Simulation summary

## Cu (Fm3̄m, No. 225), [011] step on the (100) surface, unreconstructed, monatomic step, from vicinal (5 1̄ 1), terrace width 6.3 Å
LDA on rescaled PBEsol geometries results
remark: rough, as it depends on the slab's thickness; such dipoles came out smaller than the few measured ones
step dipole moment per repeat unit (positive when it reduces the work function): 0.030 D

## hydrolysis of the Si–H bond of the silicon cluster model Si(SiH₃)₃-H in water, microsolvated by 3 additional waters, in pure water, associative channel
PBE0-D3(BJ)/SMD//B3LYP-D4 results
remark: this method missed its lab check; the change with temperature is unreliable
log10(k_Eyring/s⁻¹) per bond at 80 °C in pure water: -7.9
log10(k_Eyring/s⁻¹) per bond at 160 °C in pure water: -5.6